First-principles data

## Sb2Sn [P4/nmm, no. 129]
r²SCAN+rVV10 results
mean ε2 of the transitions between bands from 800 to 2500 nm: 62.5
mean absorption of a small sphere in water from 700 to 1350 nm: 1.3 μm² per μm³
mean absorption of a small sphere in water from 400 to 700 nm: 4.5 μm² per μm³

## Cl2NiPtS2 [P-3m1, no. 164], temperature: 300
Boltzmann equation in r²SCAN+rVV10 results
remark: without scattering by spins
mean lattice thermal conductivity at 300 K by the Boltzmann equation in r2SCAN: 26.56 W/(m K)
lattice thermal conductivity in its worst direction at 300 K by the Boltzmann equation in r2SCAN: 0.68 W/(m K)
ratio of the lattice thermal conductivity in r2SCAN with dispersion forces at 300 K in the best direction to that in the worst: 58.3